First-principles data

formula; case; functional; remark; result
amorphous Al2O3 surface bearing 7.2 OH groups per nm²; reaction CoCp(CO)2 → Co(C5H5)(CO)* + CO (CoCp(CO)2 = dicarbonyl(cyclopentadienyl)cobalt), A = 1.11 nm² per cell; HSE06-D3(BJ)//r²SCAN+rVV10; "not checked against measurements; one patch of a glass that a learned potential made; the slab has a lower form"; "reaction energy from the separated reactants to the adsorbed products 0.33 eV; ΔE_rxn (separated reactants → separated products) 0.56 eV; desorption energy of the gaseous by-product 0.22 eV"
gas-phase dipolar dissociation e⁻ + CF2ClCF2Cl → CF2Cl⁺ + CF2Cl⁻ + e⁻; parent molecule: 1,2-dichlorotetrafluoroethane; ωB97M-V//ωB97X-D3(BJ); not checked against measurements; 0 K thermochemical threshold energy 10.14 eV